Computed values

Within DFT-r2SCAN, the manganese boride MnB [I4<sub>1</sub>/amd] is found to have a (ρλ)_max (worst transport axis) of 20.8 ×10⁻¹⁶ Ω m² and a spin polarization P of the electric current of -4 %.
Within DFT-r2SCAN, the aluminum phosphide AlP [P4<sub>2</sub>/mnm] is found to have a Bader partial charge averaged over Al sites of 2.19 e and a Bader partial charge averaged over P sites of -2.19 e.
Within DFT-r2SCAN, the nickel platinum antimonide Ni<sub>5</sub>Pt<sub>6</sub>Sb [Immm] is found to have an abs(m<sub>spin</sub>) on Pt (SOC) of 0.23 μ_B and a total spin moment (SOC included) of 5.33 μB per formula unit.
Within r²SCAN+rVV10, Y3AlS [Pnma] is found to have an absolute value of the nuclear quadrupole coupling constant of sulfur of 1.18 MHz and a highest nuclear quadrupole resonance frequency of sulfur of 0.627 MHz.
intermetallic MnCo<sub>2</sub> [Fd-3m] was studied in DFT-r2SCAN, where its L* value equals 80, its a* equals -1, its CIE b* equals 0.00 and its chroma (C*<sub>ab</sub>) equals 1.
Cs2AgHgCl6 [I4/mmm] was studied in r²SCAN+rVV10, where its hole effective mass in the ab plane equals 0.74 m_0 and its c-axis hole effective mass equals 1.4 m_0.
Sc4Co3Au [P4/mmm] was studied in DFT-r2SCAN, where its elastic constant C<sub>11</sub> equals 180 GPa, its elastic constant C<sub>12</sub> equals 60.6 GPa, its elastic constant C<sub>13</sub> equals 68.7 GPa, its elastic constant C<sub>33</sub> equals 182 GPa, its elastic constant C<sub>44</sub> equals 64.0 GPa and its elastic constant C<sub>66</sub> equals 59.2 GPa.
intermetallic Rh<sub>3</sub>Pd<sub>2</sub>Ga<sub>3</sub> [Immm] was studied in DFT-r2SCAN, where its imaginary dielectric function ε<sub>2</sub> (interband only) at 0.5 eV equals 65, its imaginary dielectric function ε<sub>2</sub> (interband only) at 0.75 eV equals 49, its imaginary dielectric function ε<sub>2</sub> (interband only) at 1 eV equals 37, its imaginary dielectric function ε<sub>2</sub> (interband only) at 1.25 eV equals 31, its imaginary dielectric function ε<sub>2</sub> (interband only) at 1.5 eV equals 25 and its imaginary dielectric function ε<sub>2</sub> (interband only) at 2 eV equals 20.
Within DFT-r2SCAN, B1 Be2 F2 O3 Tl1 [R32] is found to have a principal EFG component V<sub>zz</sub> at the B site of 2.62 ×10²¹ V/m², a quadrupole asymmetry parameter for boron of 0.00, an absolute value of the nuclear quadrupole coupling constant of boron of 2.57 MHz, a highest nuclear quadrupole resonance frequency of boron of 1.28 MHz, a principal EFG component V<sub>zz</sub> at the O site of 5.98 ×10²¹ V/m² and a quadrupole asymmetry parameter for oxygen of 0.60.
intermetallic Fe<sub>3</sub>Co [Pmma] was studied in DFT-r2SCAN, where its d<sub>NN</sub>(Co–Co) equals 2.43 Å, its minimum iron–cobalt bond distance d<sub>min</sub> equals 2.45 Å and its d<sub>NN</sub>(Fe–Fe) equals 2.46 Å.
Within r²SCAN+rVV10, the 121Sb Mössbauer effect in gold thallium antimonide AuTlSb [Pna2<sub>1</sub>] is found to have a ⟨δ⟩ relative to InSb of -0.98 mm/s.
Within r²SCAN shifted to the HSE06 gap, As1 Pt2 Sb1 Sc2 [Pm] is found to have a theoretical absorption threshold measured from the band-gap energy of 0.06 eV, a direct absorption onset at α = 10 μm⁻¹ of 1.49 eV, a linear absorption coefficient (direct transitions, 589 nm) of 24 per μm and a photovoltaic efficiency limit of a 0.5 μm film from direct optical transitions of 10.5 %.
the thallium lanthanum bismuth selenide Tl<sub>2</sub>LaBiSe<sub>4</sub> [P2/m] was studied in r²SCAN+rVV10 shifted to the HSE06 gap, where its n<sub>a</sub>(589 nm) equals 3.91, its n(589 nm, E ⊥ ab) equals 4.07 and its n<sub>b</sub>(589 nm) equals 4.16.
Within DFT-r2SCAN, NaBe2F5 [C2] is found to have an average volume per atom of 12 A^3/atom.
Within DFT-r2SCAN, the calcium yttrium boride CaYB<sub>12</sub> [Fm-3m] is found to have a 450 nm reflectance of 28 %, a 550 nm reflectance of 21 %, a 633 nm reflectance of 13 % and a 650 nm reflectance of 12 %.
the strontium lanthanum manganese oxide SrLaMnO<sub>4</sub> [I4mm] was studied in r²SCAN+U, where its 450 nm reflectance equals 11 %, its 550 nm reflectance equals 7 %, its 633 nm reflectance equals 23 % and its 650 nm reflectance equals 22 %.
Within r²SCAN+rVV10, C<sub>14</sub>H<sub>8</sub>CuF<sub>4</sub>O<sub>5</sub> [P-1] is found to have a hole eff. mass (11° from bc-plane normal) of 21 m_0.
Within DFT-r2SCAN, intermetallic HfNbZn<sub>2</sub> [P4/mmm] is found to have a 400–700 nm absorption cross section per volume of a sphere in water in the small-particle limit of 14 μm²/μm³ and a 700–1350 nm absorption cross section per volume of a sphere in water in the small-particle limit of 6.6 μm²/μm³.
intermetallic LaYGa<sub>2</sub> [Fm-3m] was studied in DFT-r2SCAN, where its minimum lanthanum–gallium bond distance d<sub>min</sub> equals 3.18 Å and its minimum yttrium–gallium bond distance d<sub>min</sub> equals 3.18 Å.
Within DFT-HSE06, Ag1 S1 Sr1 Te2 Y1 [Cmcm] is found to have a theoretical bandgap energy of 1.6 eV.
Within DFT-r2SCAN, intermetallic ZnIn<sub>4</sub> [I4/m] is found to have a 400–700 nm absorption cross section per volume of a sphere in water in the small-particle limit of 2.9 μm²/μm³ and a 700–1350 nm absorption cross section per volume of a sphere in water in the small-particle limit of 0.94 μm²/μm³.
the strontium platinum arsenide Sr<sub>3</sub>Pt<sub>4</sub>As<sub>4</sub> [Pmmm] was studied in DFT-r2SCAN, where its ε′(633 nm) equals -0.50 and its imaginary part of the dielectric function at 633 nm equals 11.
Within r²SCAN+rVV10 shifted to the HSE06 gap, the francium copper arsenide Fr<sub>3</sub>Cu<sub>3</sub>As<sub>2</sub> [R-3m] is found to have a theoretical absorption threshold measured from the band-gap energy of 0.03 eV, a direct absorption onset at α = 10 μm⁻¹ of 2.52 eV, a linear absorption coefficient (direct transitions, 589 nm) of 2.0 per μm and a photovoltaic efficiency limit of a 0.5 μm film from direct optical transitions of 22.3 %.
Within DFT-r2SCAN, intermetallic RhPdZn<sub>4</sub> [C2/m] is found to have a principal EFG component V<sub>zz</sub> at the Rh site of -3.76 ×10²¹ V/m², a quadrupole asymmetry parameter for rhodium of 0.88, a principal EFG component V<sub>zz</sub> at the Pd site of -7.34 ×10²¹ V/m², a quadrupole asymmetry parameter for palladium of 0.40, an absolute value of the nuclear quadrupole coupling constant of palladium of 117 MHz and a highest nuclear quadrupole resonance frequency of palladium of 34.1 MHz.
intermetallic Ba<sub>2</sub>AuGa<sub>3</sub> [Fmmm] was studied in DFT-r2SCAN, where its theoretical energy gap including spin-orbit interaction equals 0.00 eV.
the terbium molybdenum boride TbMoB<sub>4</sub> [Pbam] was studied in DFT-r2SCAN, where its electron density-of-states effective mass equals 1.6 m_0, its 300 K effective density of conduction-band states N<sub>C</sub> equals 5.1e+19 cm⁻³, its CB1–CB2 separation equals 0.05 eV, its effective mass of a hole (m*<sub>h</sub>) equals 0.45 m_0, its m<sub>dh</sub>* equals 1.1 m_0 and its N<sub>V</sub> (300 K) equals 3.1e+19 cm⁻³.
Within DFT-r2SCAN, Cu8 Se6 Si1 [Pmn2<sub>1</sub>] is found to have an electron band mass of 0.19 m_0.
Within DFT-r2SCAN, La3Rh2Zn4 [C2/m] is found to have a bare intraband plasma frequency ħω_p of 3.67 eV, a smallest principal Drude plasma energy ħω_p of 3.08 eV, a lowest plasmon energy of 11.77 eV, a quasi-static Q<sub>LSPR</sub> (−ε<sub>1</sub>/ε<sub>2</sub>) at 633 nm of 0.28, an opaque-surface solar absorptance α<sub>sol</sub> of 37 % and a luminous transmittance T<sub>lum</sub> for a 10 nm thin film of 28 %.
intermetallic SrIr<sub>2</sub>In<sub>2</sub> [P2<sub>1</sub>/m] was studied in DFT-r2SCAN, where its imaginary dielectric function ε<sub>2</sub> (interband only) at 0.5 eV equals 51, its imaginary dielectric function ε<sub>2</sub> (interband only) at 0.75 eV equals 39, its imaginary dielectric function ε<sub>2</sub> (interband only) at 1 eV equals 37, its imaginary dielectric function ε<sub>2</sub> (interband only) at 1.25 eV equals 34, its imaginary dielectric function ε<sub>2</sub> (interband only) at 1.5 eV equals 29 and its imaginary dielectric function ε<sub>2</sub> (interband only) at 2 eV equals 19.
BiAl2S4 [P4/nnc, No. 126] was studied in DFT-HSE06, where its theoretical bandgap energy equals 3.4 eV.
intermetallic Nb<sub>4</sub>Mo<sub>3</sub>Mn [P4/mmm] was studied in DFT-r2SCAN, where its minimum niobium–manganese bond distance d<sub>min</sub> equals 2.76 Å and its minimum niobium–molybdenum bond distance d<sub>min</sub> equals 2.76 Å.
Cs1 Cu2 Rb1 Se4 Zr1 [P2] was studied in r²SCAN+rVV10, where its mean atoms-in-molecules (AIM) basin volume for Cs equals 35.0 Å³, its mean atoms-in-molecules (AIM) basin volume for Rb equals 28.1 Å³, its mean atoms-in-molecules (AIM) basin volume for Cu equals 15.8 Å³, its mean atoms-in-molecules (AIM) basin volume for Zr equals 14.7 Å³ and its mean atoms-in-molecules (AIM) basin volume for Se equals 34.0 Å³.